First-principles data

## (V_O + N) near the interface of amorphous SiO2 with overlying monoclinic HfO2(001), at a depth of 2.5 Å in monoclinic HfO2 from interface 1
HSE06 hybrid DFT results
remark: one site in one model; a metastable level; this method missed its lab check
height of the +2/+1 charge-state transition level above the valence band maximum of monoclinic HfO2: 1.89 eV
height of the +1/0 charge-state transition level above the valence band maximum of monoclinic HfO2: 1.88 eV
height of the 0/-1 charge-state transition level above the valence band maximum of monoclinic HfO2: 1.43 eV